Task: estimate the PBE+D3 result for Ga₄PAs₂Sb (space group Pm).
Answer: enthalpy of formation -0.30 eV/atom